Computed values

When polar Pca2₁ HfO2 containing Nd on 6.25% of cation sites together with compensating O-site vacancies on 1.56% of O sites (in-plane cell vectors of the polar phase's (111) plane scaled by -2% biaxial strain, own orientation of lowest energy, one special quasi-random Hf30Nd2O63 cell) is calculated with r2SCAN meta-GGA (remark: not checked against measurements), the relative energy (polar Pca2_1 film = 0) is -0.9 meV per formula unit.
We ran ωB97M-V/SMD//B3LYP-D4 on In–N bond cleavage in InF2(H2O)-NHIn(OH)2(H2O) (a cluster model of InN) by HF2⁻ in aqueous solution (pathway with the entering group first bound to the metal, at 1 M etchant with 3 more explicit waters) (remark: this method missed its lab check; the change with temperature is unreliable; the metal has fewer neighbors than in many solids, so may react far more easily than its film; the metal may hold too few waters; ωB97M-V's barriers on metals are below measured ones; forms with a further bridge, which can be much lower, were left out) and found that its maximum Gibbs energy rise from the reactants or any on- or off-path minimum to a later transition state at 80 °C is 75.8 kJ/mol and its common logarithm of the transition-state theory (TST) rate per bond per second in 1 molar etchant at 80 °C is 1.7.
When the complex formed by a F atom occupying an O lattice site and a Si atom occupying a La lattice site (FO–SiLa) in hexagonal La2O3 (charge +2, at a 6-fold site of O, Cs symmetry, local vibrational mode: the 2nd highest of 4) is calculated with RPBE at r²SCAN's lattice (remark: its lab check passed, but had no case like this), the harmonic mode frequency ω (70-site supercell, Brillouin zone sampled at one point) is 830 1/cm.
We ran HSE06 hybrid DFT on the complex formed by a Cu atom occupying a Zn lattice site and a Ga atom occupying a Zn lattice site (CuZn–GaZn) in ZnO (charge +1, spin 1/2, about C1 symmetry, nucleus: O with 1 Cu at 1.92 Å and 3 Zn at 1.96 to 2.00 Å, 1.92 Å from the atom with the most spin) and found that its site-projected net spin of p character (PAW sphere) is 0.042 electrons.
When the adsorbed product of the step H2O → OH* + H* (H2O dissociates at a bond to H) on pristine β-Ga2O3(010) (coverage 0.73 × 10¹⁴ cm⁻²) is calculated with r²SCAN on r²SCAN+rVV10 geometries (remark: the surface is metastable, as it has a lower form; the product may have lower forms), the change in the vacuum energy level from the adsorbate-free to the adsorbate-covered surface is -0.40 eV.
We ran r²SCAN+rVV10//rev-vdW-DF2 on the reaction CCHCHCHCO* → CHCHCHC* + CO* on Pt(111) (remark: the same calculation in rev-vdW-DF2 missed its lab check) and found that its transition-state energy relative to the adsorbed reactant is 0.68 eV.
We ran r2SCAN meta-GGA on an O vacancy with added H and OH near the interface of SiO2 on the polar faces of 4H-SiC (0.9 Å into the a-SiO2 from interface 1, (0001) Si face of 4H-SiC in contact with SiO2) (remark: one site in one model; a lower structure may be missing; the same calculation in HSE06 missed its lab check) and found that its defect level (+2/+1) above E_V of 4H-SiC is 0.48 eV and its defect level (+1/0) above E_V of 4H-SiC is 1.75 eV.
When an O atom (bonded to 2 In and 2 Ga at 1.87 to 2.36 Å) in a-InGaO (In:Ga = 1:2) (quenched, defect-free, sample ID 6) is calculated with HSE06 on r²SCAN geometries (remark: such values missed their lab check; a learned potential made the glass), the ¹⁷O quadrupole coupling C_Q (eQV_zz/h) is -2.59 MHz.
We ran transition-state theory on HSE06-D3(BJ)//r²SCAN+rVV10 on the reaction O-H* + Si2Cl6 → O-Si(SiCl3)Cl2* + HCl (first ligand exchange; SiCl3 = trichlorosilyl) on AlN(10-10) surface terminated by one OH per top-layer Al and one H per top-layer N (surface cell area 0.93 nm²) (remark: r2SCAN+rVV10 missed its lab check on barriers; a barrierless path may exist; a lower path may exist) and found that its log10 of the reaction rate per free site in s⁻¹ from the gas at 1 Torr and 100 °C is 3.4, its log10 of the reaction rate per free site in s⁻¹ from the gas at 1 Torr and 200 °C is 2.5, its log10 of the reaction rate per free site in s⁻¹ from the gas at 1 Torr and 300 °C is 2.0, its log10 of the reaction rate per free site in s⁻¹ from the gas at 1 Torr and 400 °C is 1.6, its log10 of the surface reaction rate constant in s⁻¹, starting from the adsorbed state, at 100 °C is 5.9 and its log10 of the surface reaction rate constant in s⁻¹, starting from the adsorbed state, at 200 °C is 7.1.
We ran r²SCAN+rVV10 on a Ge atom occupying a Mo lattice site (GeMo) in 2H-MoTe2 (space group P6_3/mmc) and found that its d_NN(Ge–Te) at q = -2 is 2.69 Å and its Ge off-site displacement, q = -2 is 0.87 Å.
We ran RPBE//rev-vdW-DF2 on the reaction CH3C(CH2)NH2* → CH2C(CH2)NH2* + H* on Al/Cu-terminated η2-CuAl(001) (axes b < c < a) (remark: not checked against measurements) and found that its reaction energy for separately adsorbed reactants and products is 0.22 eV.
When C at an interstitial site near the interface between (001)-oriented silicon and its SiO2 overlayer in model 2 (1.3 Å into Si, measured from interface 1, 3 Si bonds (q = +1), 3 Si bonds (q = -2)) is calculated with TASK (remark: one site in one model; one charge is only metastable; includes a wider rearrangement of the stack; the defect moves or rebonds away from this site; the same calculation in HSE06 missed its lab check), the +1/0 trap level above the silicon valence band edge is -0.40 eV.
We ran r2SCAN meta-GGA on Bi substituting for Pd in amorphous Pd80Si20 (unweighted average over sites) (remark: not checked against measurements; a learned potential made the glass; some hops differ from the host atom's; sites were chosen for an easy hop of the host's atom) and found that its impurity–vacancy binding energy with a neighboring V_Pd (positive values mean attraction) is 0.46 eV.
When a Si atom (bonded to 3 N at 1.74 to 1.77 Å and 1 Se at 2.19 Å; bonded to the added Se; 6.0 Å into the amorphous Si3N4 from the other interface) at an N dangling bond (backed by two Si) with Se in place of the N (charge 0; 5.6 Å into the amorphous Si3N4 from the interface) in a stack of SiO2-on-Si3N4 structure is calculated with r²SCAN ΔSCF on HSE06 geometries (remark: atoms' shifts narrowly missed their lab check; one small model of the interface; the frozen core made Si's shifts 12% too large in test molecules), the defect-induced shift in the Si 2p binding energy of the same atom is -0.35 eV.
We ran r²SCAN+rVV10 on bilayer GaTe (GaSe-type, parallel) under interlayer sliding AbbA BccB → AbbA CaaC (stacking order: bottom → top, anions: uppercase) (remark: not checked against measurements) and found that its electrostatic potential step change (top − bottom, in vacuum) is 78.8 mV, its switchable 2D polarization (half the absolute change in out-of-plane dipole moment per unit area) is 0.349 pC/m, its interlayer BE is 14.49 meV/Å², its sliding barrier ΔE is 17.73 meV per unit cell, its energy barrier per unit area for interlayer sliding is 1.240 meV/Å² and its monolayer C11^2D is 69.0 N/m.
When the gas-phase dissociative ionization e⁻ + NiCl2(tmeda) → NiCl(tmeda) + Cl⁺ + 2 e⁻ (tmeda: tetramethylethylenediamine) is calculated with ωB97M-V//ωB97X-D3(BJ) (remark: not checked against measurements; the double hybrid and the other functionals disagree), the 0 K thermochemical threshold energy is 16.68 eV.
We ran rev-vdW-DF2 on the reaction Ir(MeCp)(cod)* → Ir(cod)* + (MeCp)* on Ir(211) precovered with 7.7 NH per nm² (1.82 nm² cell, cod: 1,5-cyclooctadiene) (remark: this method missed its lab check on clean surfaces' barriers; any barrier to entering the layer is left out) and found that its transition-state level on the energy profile, with the gas-phase reactant as zero is -0.26 eV.
When the reaction of aqueous OH⁻ with Si(SiH3)3-Cl (a cluster model of Si after halogen etching) that breaks the Si-Cl bond (1 explicit waters beyond the reactants, c(etchant) = 1 mol/L, direct, no adduct) is calculated with ωB97M-V/SMD//B3LYP-D4 (remark: this method missed its lab check; no saddle was found, so a constrained structure stands in for it; with so few waters the separated reactants lie too high, so the etchant seems too reactive), the Gibbs free energy of the transition state (Si–O formation, Si–Cl cleavage and H transfer) relative to the separated reactants at 25 °C is 28.5 kJ/mol.
We ran HSE06 hybrid DFT on an O vacancy defect (VO) in rhombohedral perovskite LaAlO3 (overall spin moment 0 μB when the defect charge is +2, 1 μB when it is +1) and found that its generalised configuration coordinate offset ΔQ between the +2 and +1 charge states is 3.02 amu^½ Å and its largest shift in atomic position between the relaxed +2 and +1 charge states is 0.15 Å.
When a K atom occupying a Pt lattice site (KPt) in cubic PtAl2 (space group Fm-3m) is calculated with PBEsol on r²SCAN geometries (remark: not checked against measurements), the K impurity formation energy, referenced to bulk K and bulk Pt is 5.52 eV.
When the bcc Mo Σ7(321)[-111] symmetric tilt GB with Ni solute (1.08 solute atoms/nm²) is calculated with GGA-PBEsol (remark: the same calculation in r2SCAN missed its lab check), the impurity segregation energy at its preferred segregation site, relative to its preferred site in bulk molybdenum (negative if bound) is -1.29 eV.
We ran GGA-PBEsol on the band of the antisymmetric Hf-O stretch of O bonded to four Hf (one mode per cell) at the reacting site before the step (O)2HfCl2* + H2O → (O)2HfCl(OH)* + HCl (earlier: HfCl4 binds at O-H and loses Cl as HCl, then the grafted group loses Cl as HCl to another O-H) on hydroxylated m-HfO2(-111) (2.3 terminal OH and 2.3 μ-OH per nm²) (1.3 nm² supercell) and found that its mean length of the bonds involved in the stretch is 2.103 Å.
We ran r²SCAN-D4//ωB97X-D3(BJ) on the gas-phase ligand exchange Rh(MeCp)(chd) + Al(CH3)3 → Rh(CH3)(chd) + Al(MeCp)(CH3)2 (chd: 1,3-cyclohexadiene) (remark: not checked against measurements) and found that its ΔH of reaction at 298 K is 182.2 kJ/mol.
When an Ir atom occupying an In lattice site (IrIn) in rhombohedral ZnInGaO4 (space group R3m) (ordered structure, neutral charge state, defect concentration 1×10²⁰ cm⁻³) is calculated with HSE06 (partly with r²SCAN force constants) + T-matrix and Boltzmann transport (remark: the same calculation in r2SCAN missed its lab check; the real, disordered material conducts heat much less well), the mode-averaged phonon scattering rate at 0.5 THz due solely to defect-induced mass disorder is 0.0070 ns⁻¹, the mode-averaged phonon scattering rate at 1 THz due solely to defect-induced mass disorder is 0.13 ns⁻¹, the mode-averaged phonon scattering rate at 1.5 THz due solely to defect-induced mass disorder is 0.87 ns⁻¹, the mode-averaged phonon scattering rate at 2 THz due solely to defect-induced mass disorder is 6.4 ns⁻¹, the mode-averaged phonon scattering rate at 3 THz due solely to defect-induced mass disorder is 16 ns⁻¹ and the mode-averaged phonon scattering rate at 4 THz due solely to defect-induced mass disorder is 32 ns⁻¹.